Computed values

With r²SCAN, we obtain for orthorhombic Se$_{4}$SrY$_{2}$ (space group Pnma, No. 62) an energy of formation of -2.3 eV/atom.

With r²SCAN, we obtain for triclinic Al$_{6}$In$_{17}$LaO$_{36}$ (space group P1, No. 1) an energy of formation of -2.3 eV/atom.

As measured, NaSCN (Pnma) has a formation enthalpy of -40.36 kcal/mol. With r²SCAN, we obtain for orthorhombic sodium sulfocyanate (space group Pnma, No. 62) an energy of formation of -0.5 eV/atom.

Calculations on tetragonal CdIn$_{2}$Sb$_{4}$Si (space group I-42m, No. 121) with HSE06+D3 yield an energy of formation of 0.0 eV/atom.

As measured, ZnSe (cubic, F-43m) has a formation enthalpy of -168 kJ/mol. Calculations on hexagonal zinc monoselenide (space group P6$_{3}$mc, No. 186) with r²SCAN+rVV10 yield an energy of formation of -0.8 eV/atom.

With r²SCAN, we obtain for rhombohedral C$_{2}$Sc$_{4}$Se (space group R-3m, No. 166) an energy of formation of -1.0 eV/atom.

With r²SCAN+rVV10, we obtain for monoclinic BaGaN (space group C2/m, No. 12) an energy of formation of -0.7 eV/atom.

Calculations on hexagonal Ca$_{2}$Pt$_{8}$Si (space group P-6m2, No. 187) with r²SCAN yield an energy of formation of -0.7 eV/atom.

Calculations on CrTaO4 (space group Cmmm) with r²SCAN+U yield an energy of formation of -2.9 eV/atom.

Calculations on TaV3C2 (space group Imma) with r²SCAN yield an energy of formation of -0.5 eV/atom.

Calculations on monoclinic Ga$_{7}$La$_{3}$Pd$_{4}$ (space group C2/m, No. 12) with r²SCAN yield an energy of formation of -0.8 eV/atom.

Calculations on tetragonal Ir$_{2}$NaSi$_{2}$ (space group I4/mmm, No. 139) with r²SCAN yield an energy of formation of -0.7 eV/atom.

With r²SCAN, we obtain for cubic ordered GaAs$_{0.75}$P$_{0.25}$ (space group P-43m, No. 215) an energy of formation of -0.5 eV/atom.

With r²SCAN, we obtain for monoclinic Hf$_{2}$Si$_{4}$Ti$_{3}$ (space group P2$_{1}$/c, No. 14) an energy of formation of -0.9 eV/atom.

Calculations on monoclinic CdITe (space group C2/m, No. 12) with HSE06+D3 yield an energy of formation of -0.5 eV/atom.

With r²SCAN, we obtain for spinel cadmium dichromium tetraoxide an energy of formation of -2.1 eV/atom.

With HSE, we obtain for Ba3Zn3(TeO6)(PO4)2 (space group P321) an energy of formation of -2.3 eV/atom.

With r²SCAN+U+rVV10, we obtain for orthorhombic Br$_{2}$ClMo (space group Pmmn, No. 59) an energy of formation of -1.0 eV/atom.

Calculations on Pd7TlGe2 (space group I4/mmm) with r²SCAN yield an energy of formation of -0.4 eV/atom.

Calculations on Dy5Hg2Bi (space group I4/mcm) with r²SCAN yield an energy of formation of -0.6 eV/atom.

With r²SCAN+rVV10, we obtain for Ti2MoIr intermetallic (space group Fm-3m, cubic) an energy of formation of -0.7 eV/atom.

With r²SCAN+rVV10, we obtain for PuNi2Ga (space group P63/mmc) an energy of formation of -0.4 eV/atom.

With r²SCAN, we obtain for monoclinic O$_{32}$PtSn$_{7}$W$_{8}$ (space group C2, No. 5) an energy of formation of -1.9 eV/atom.

With r²SCAN+rVV10, we obtain for tetragonal Pb$_{3}$Sn (space group P-4m2, No. 115) an energy of formation of 0.2 eV/atom.

Calculations on RuGe53 (space group F-43m) with r²SCANh yield an energy of formation of 0.0 eV/atom.

Calculations on cubic Ga$_{4}$GeS$_{4}$ (space group Pa-3, No. 205) with r²SCAN yield an energy of formation of -0.7 eV/atom.

Calculations on triclinic O$_{12}$Y$_{4}$Zr$_{3}$ (space group P-1, No. 2) with r²SCAN+rVV10 yield an energy of formation of -3.9 eV/atom.

Calculations on tetragonal ordered Ag$_{2}$Te$_{0.5}$Se$_{2.5}$ (space group I4/m, No. 87) with r²SCAN yield an energy of formation of -0.1 eV/atom.

With r²SCAN+rVV10, we obtain for Rb3Au3Bi2 (space group R-3m) an energy of formation of -0.4 eV/atom.

Calculations on cubic yttrium scandium gallium garnet (space group Ia-3d, No. 230) with r²SCAN yield an energy of formation of -3.3 eV/atom.

With rev-vdW-DF2, we obtain for trigonal Ge$_{3}$Se$_{2}$Te (space group P-3m1, No. 164) an energy of formation of -0.2 eV/atom.

Calculations on Bi4Si5O14(AsO4) (space group Pm) with HSE yield an energy of formation of -2.1 eV/atom.